Simulation summary

As₂OS₂ (space group Cmc2₁, No. 36) was studied in HSE06+D3(BJ), where its ΔHf equals -0.39 eV atom⁻¹. Within PBEsol, ZrPdGeSi (space group Pmn2₁, No. 31) is found to have a ΔHf of -0.66 eV atom⁻¹. Within HSE06, AuCu₂AsTe₄ (space group I-42m, No. 121) is found to have a ΔHf of -0.09 eV atom⁻¹. Cs₂Rb₂KNa₃S₄ (space group Fmm2, No. 42) was studied in r2SCAN, where its ΔHf equals -1.27 eV atom⁻¹. GaAlBAs₃ (space group Imm2, No. 44) was studied in LDA, where its ΔHf equals -0.11 eV atom⁻¹. ZrC₂ (space group P6/mmm, No. 191) was studied in PET-OMat-S (machine-learned potential), where its ΔHf equals 0.70 eV atom⁻¹. Ti₄NiCu₃ (space group P4mm, No. 99) was studied in PBEsol, where its ΔHf equals -0.20 eV atom⁻¹. Within BEEF-vdW, Sc3In2AgSe8 (space group R3m) is found to have a ΔHf of -1.10 eV atom⁻¹. Within r2SCAN, Al3Au4Sn (space group Im-3m) is found to have a ΔHf of -0.03 eV atom⁻¹. CdIr₂Ge₂ (space group I4/mmm, No. 139) was studied in PBEsol, where its ΔHf equals -0.09 eV atom⁻¹. BSF (space group P2₁/m, No. 11) was studied in rev-vdW-DF2, where its ΔHf equals -1.50 eV atom⁻¹. Within HSE06, LiS₈ (space group C2, No. 5) (remark: doubtful: it includes the strain energy of another functional's geometry) is found to have a ΔHf of 0.03 eV atom⁻¹.